Simulation summary

formula & symmetry & case & functional & remark & result \\
\hline
IrCo2Mn3Si6 & #12 & - & HSE06 & - & incompressibility 261 GPa \\
ordered Ag2ZnSn0.5Si0.5O4 & #1 & biaxially strained by -2.4% in the (100) plane, cell otherwise fixed & HSE06 & - & mean nearest-neighbour distance 1.933 angstrom; min. Sn–1NN distance 1.932 angstrom; d_max from Sn to its first coordination shell 1.943 angstrom \\
TiSrP2O8 & #164 & - & WC & doubtful: it includes the strain energy of another functional's geometry & ΔHf -2.70 eV per atom \\
InCu3AuNi & #187 & - & PET-OMat-S (machine-learned potential) & without LO-TO splitting & top zone-centre optical mode 223 cm-1 \\
Bi4MgO8 & #2 & - & r²SCANh & - & computed band gap 1.87 eV \\
Al5In2As4Sb3 & #160 & - & N12 & doubtful: it includes the strain energy of another functional's geometry & ΔHf -0.12 eV per atom \\
SnPb3Se2Te2 & #123 & under uniaxial strain of +0.75% in the [110] direction & PET-OMat-S (machine-learned potential) & - & strain energy 0.527 meV atom⁻¹; uniaxial stress (+ tensile, − compressive) 0.699 GPa \\
C2H10BN & #14 & - & HSE06+D3 & - & min. C–1NN distance 1.086 angstrom; d_max from C to its first coordination shell 1.090 angstrom \\
Al4Ni4Ru3FeMn4 & #215 & - & HSE06 & doubtful & volume per atom 13.2 Å^3/atom \\
CuRb4CsSb2 & #166 & - & PBEsol & - & volume per atom 39.3 Å^3/atom \\
SnPbSr2O & #123 & - & HSE06 & - & computed band gap 0.00 eV \\
magnesium metaborate & #87 & - & r²SCAN+D3(BJ) & - & computed smallest direct gap 5.946 eV \\
Ag2SiTe3 & Imm2 & +1.5% uniaxial strain along [100], other dimensions held & SCAN+rVV10 & - & computed band gap 0.00 eV \\
HgSrS2O8 & #148 & - & r2SCAN & - & incompressibility 64 GPa \\
Eu3Zn6Al3SiGe2 & C2 & - & PET-OMat-S (machine-learned potential) & - & GH 42.66 GPa; VRH Young's modulus 104.1 GPa; Poisson's ratio (Voigt–Reuss–Hill average) 0.220; polycrystalline longitudinal sound velocity 4.362 km/s; polycrystalline shear wave velocity 2.613 km/s; θD from the mean sound velocity 319.6 K \\
BiNa2Cs & #59 & - & PET-MAD-S 1.6 (machine-learned potential) & - & GH 6.53 GPa; VRH Young's modulus 16.18 GPa; Poisson's ratio (Voigt–Reuss–Hill average) 0.240; polycrystalline longitudinal sound velocity 2.187 km/s; polycrystalline shear wave velocity 1.280 km/s; θD from the mean sound velocity 123.1 K \\